DFT results

compound; system; theory; remark; result
the reaction CH3CH2OH* → CH3CHOH* + H* on Mo(110) precovered with 2.3 (EtCp) per nm²; 1.75 nm² cell; optB88-vdW//rev-vdW-DF2; the same calculation in rev-vdW-DF2 missed its lab check on clean surfaces' barriers; "activation barrier from the adsorbed reactant 0.98 eV; reverse activation barrier from the separately adsorbed products 1.53 eV; energy of the transition state relative to the gas-phase reactant 0.41 eV"
reaction Ni(tmeda)Cl2* → Ni(tmeda)Cl* + Cl* on Ni/Si-terminated NiSi(111) precovered with 2.6 Si per nm²; 1.54 nm² cell, tmeda: tetramethylethylenediamine; RPBE//rev-vdW-DF2; "an adsorbed state may be short-lived; the surface itself rearranges; may be bound too weakly, as this method favours another spin; further bonds break past the saddle"; activation barrier from the adsorbed reactant 0.36 eV
reaction Ru(tmm)(CO)3* → Ru(CO)3* + tmm* on Ru(10-15) precovered with 8.9 CO per nm²; 1.69 nm² cell, tmm: trimethylenemethane; rev-vdW-DF2; "this method missed its lab check on clean surfaces' barriers; an adsorbed state may be short-lived; the saddle has no imaginary mode on a rigid slab"; activation barrier from the adsorbed reactant 0.76 eV
scission of surface-bound CH3N(CH)CH into surface-bound CH3NCH and CH on Pt(111); -; r2SCAN+rVV10//rev-vdW-DF2; the same calculation in rev-vdW-DF2 missed its lab check; activation barrier from the adsorbed reactant 1.16 eV
the reaction Ir(CH2CHCH2)(CO)3* → Ir(CO)3* + CH2CHCH2* on Ir(211) precovered with 7.7 O per nm²; 1.82 nm² cell; RPBE//rev-vdW-DF2; "an adsorbed state may be short-lived; it may split as it lands; the barrier may be too high, as the path starts above the reactants' lowest state; a lower path may have been missed; the reactant is unbound in this method, so this means little"; activation barrier from the adsorbed reactant 1.38 eV
dissociation of adsorbed Al(CH3)3I into adsorbed Al(CH3)3 and I on the C-covered, Al-terminated Al3Ta(110) surface (8.6 C nm⁻²); in-plane cell area 1.4 nm²; r2SCAN+rVV10//rev-vdW-DF2; "the same calculation in rev-vdW-DF2 missed its lab check on clean surfaces' barriers; the surface itself rearranges; the layer rearranges into a lower form than its reference; an adsorbate has partly split; the layer has a lower arrangement that the search missed; counts from the reactant's rearranged layer; may include a further rebuilding of the surface; the saddle is mainly another motion than the bond's breaking"; activation barrier from the adsorbed reactant 0.13 eV
CHCCHC* → CCHCC* + H* on θ-CuAl2(101) (Al/Cu-terminated); -; r2SCAN+rVV10//rev-vdW-DF2; the same calculation in rev-vdW-DF2 missed its lab check; activation barrier from the adsorbed reactant 1.61 eV
Si3H8(ads) → SiH3SiHSiH3(ads) + H(ads) on Si-terminated tetragonal MoSi2(112), C6H6-precovered at 1.8 nm⁻²; in-plane cell area 1.65 nm²; rev-vdW-DF2; this method missed its lab check on clean surfaces' barriers; "activation barrier from the adsorbed reactant 0.63 eV; energy of the transition state relative to the gas-phase reactant -0.06 eV"
the reaction BH3* → BH2* + H* on Rh(211) precovered with 10.3 B per nm²; 1.07 nm² cell; rev-vdW-DF2; this method missed its lab check on clean surfaces' barriers; "activation barrier from the adsorbed reactant 0.32 eV; reverse activation barrier from the separately adsorbed products 0.71 eV; energy of the transition state relative to the gas-phase reactant -2.31 eV; energy of the transition state less that on the clean surface, both relative to the gas 0.21 eV"
surface decomposition of CH2OH* to CHOH* + H* on the Al termination of NiAl(100); -; r2SCAN+rVV10//rev-vdW-DF2; the same calculation in rev-vdW-DF2 missed its lab check; activation barrier from the adsorbed reactant 1.68 eV
reaction Hf(CH3)Cp2* → Hf(CH3)(Cp)* + (Cp)* on Hf/N-terminated HfN(100); -; rev-vdW-DF2; this method missed its lab check; activation barrier from the adsorbed reactant 1.09 eV
WCl(a) → W(a) + Cl(a) step on a tetragonal WSi2(112) slab with Si termination and a pre-existing I adlayer of 4.8 atoms per nm²; in-plane cell area 1.24 nm²; optB88-vdW//rev-vdW-DF2; "the same calculation in rev-vdW-DF2 missed its lab check on clean surfaces' barriers; the saddle has no imaginary mode on a rigid slab; the surface itself rearranges; the layer rearranges into a higher form than its reference, and a lower one may exist"; "activation barrier from the adsorbed reactant 0.41 eV; energy of the transition state less that on the clean surface, both relative to the gas -0.18 eV"